Computed values

ωB97M-V//ωB97X-D3(BJ) predicts that the reactant complex of the gas-phase reaction MoH2Cp2 + B(OH)(OSiH3)2 → MoH(OB(OSiH3)2)Cp2 + H2 (singlet; second reactant: a molecular model of boron's hydroxyl; surface modeled: silica) (remark: not checked against measurements) has an enthalpy change from the free reactants at 298 K of -36.8 kJ mol⁻¹.
transition-state theory on rev-vdW-DF2//r2SCAN+rVV10 predicts that the reaction O-H* + RuCp2 → O-Ru(C5H5)* + CpH (RuCp2 = bis(cyclopentadienyl)ruthenium) at a full inhibitor layer of (dimethylamino)trimethylsilane (bound by SiMe3(NMe2) + H* → SiC3H9* + C2H7N; 2.8 per nm²), less one molecule per cell, on amorphous SiO2 with 4.1 OH per nm² (1.45 nm² cell, gas at 10 Pa) (remark: not checked against measurements; one patch of a glass that a learned potential made; the slab has a lower form; with estimated vibrations) has an Arrhenius activation energy for reaction from the adsorbed state (250 °C) of 2.21 eV, a common logarithm of the forward reaction rate coefficient (per second, from the adsorbed state) at 250 °C of -9.8, a log10(k_rev/s⁻¹) at 250 °C of 3.2, an Arrhenius activation energy for desorption of the gaseous product at 250 °C of 1.37 eV, a log10[k_des(product) (s⁻¹)] at 250 °C of 4.8 and a log10 of the reaction probability per impingement at T = 250 °C of -21.0.